Relaxed structures from a DFT study of these cases:
- bulk tetragonal (P4mm) PbTiO3; stress-free
- bulk fcc Au; stress-free
- a shorted capacitor of tetragonal (P4mm) PbTiO3 (001) between Au(001) electrodes; 16 cation planes thick, ending in TiO2 below and PbO above, fcc Au strained to fit the film, abrupt single-domain model

They can include metastable forms, forms that only their symmetry keeps from distorting, and reference structures, such as a clean host or a free molecule. Many lattices were held, and may come from another functional. Learned potentials proposed many of the starting structures, and made any amorphous part.

A periodic stack of film and electrode (10 Au, 24 O, 8 Pb and 8 Ti atoms), relaxed in r2SCAN+rVV10 with its third lattice vector free:
50
Lattice="3.8785 0 0 0 3.8785 0 0 1.9393 45.1828" pbc="T T T"
O 0 1.939 1.619
O 1.939 3.879 1.621
Ti 1.939 1.939 1.912
O 1.939 1.939 3.707
Pb 0 3.879 4.068
O 0 1.939 5.724
O 1.939 3.879 5.724
Ti 1.939 1.939 6.007
O 1.939 1.939 7.803
Pb 0 3.879 8.169
O 0 1.939 9.823
O 1.939 3.879 9.823
Ti 1.939 1.939 10.105
O 1.939 1.939 11.901
Pb 0 3.879 12.267
O 0 1.939 13.921
O 1.939 3.879 13.921
Ti 1.939 1.939 14.203
O 1.939 1.939 15.999
Pb 0 3.879 16.364
O 0 1.939 18.018
O 1.939 3.879 18.018
Ti 1.939 1.939 18.299
O 1.939 1.939 20.096
Pb 0 3.879 20.46
O 0 1.939 22.114
O 1.939 3.879 22.114
Ti 1.939 1.939 22.395
O 1.939 1.939 24.191
Pb 0 3.879 24.562
O 0 1.939 26.22
O 1.939 3.879 26.22
Ti 1.939 1.939 26.498
O 1.939 1.939 28.301
Pb 0 3.879 28.701
Au 1.939 1.939 31.406
Au 0 3.879 31.49
Au 0 1.939 33.741
Au 1.939 3.879 33.754
Au 1.939 1.939 35.988
Au 0 3.879 35.987
Au 0 1.939 38.255
Au 1.939 3.879 38.269
Au 1.939 1.939 40.478
Au 0 3.879 40.474
O 0 3.879 42.73
O 1.939 1.939 42.753
Ti 1.939 3.879 43.037
O 1.939 3.879 44.809
Pb 0 1.939 45.125

A periodic stack of film and electrode (10 Au, 24 O, 8 Pb and 8 Ti atoms), relaxed in r2SCAN+rVV10 with its third lattice vector free:
50
Lattice="3.8785 0 0 0 3.8785 0 0 1.9393 45.1019" pbc="T T T"
O 1.939 1.939 0.054
Ti 1.939 1.939 1.86
O 0 1.939 2.136
O 1.939 3.879 2.136
Pb 0 3.879 3.799
O 1.939 1.939 4.166
Ti 1.939 1.939 5.964
O 0 1.939 6.243
O 1.939 3.879 6.243
Pb 0 3.879 7.9
O 1.939 1.939 8.261
Ti 1.939 1.939 10.059
O 0 1.939 10.337
O 1.939 3.879 10.337
Pb 0 3.879 11.993
O 1.939 1.939 12.353
Ti 1.939 1.939 14.15
O 0 1.939 14.428
O 1.939 3.879 14.428
Pb 0 3.879 16.083
O 1.939 1.939 16.441
Ti 1.939 1.939 18.238
O 0 1.939 18.515
O 1.939 3.879 18.515
Pb 0 3.879 20.169
O 1.939 1.939 20.525
Ti 1.939 1.939 22.322
O 0 1.939 22.6
O 1.939 3.879 22.6
Pb 0 3.879 24.254
O 1.939 1.939 24.606
Ti 1.939 1.939 26.4
O 0 1.939 26.688
O 1.939 3.879 26.687
Pb 0 3.879 28.364
O 1.939 1.939 28.67
Ti 1.939 1.939 30.44
O 0 1.939 30.746
O 1.939 3.879 30.712
Au 0 1.939 33.005
Au 1.939 3.879 32.98
Au 1.939 1.939 35.197
Au 0 3.879 35.198
Au 0 1.939 37.469
Au 1.939 3.879 37.466
Au 1.939 1.939 39.706
Au 0 3.879 39.707
Au 0 1.939 41.955
Au 1.939 3.879 42.038
Pb 0 1.939 44.754
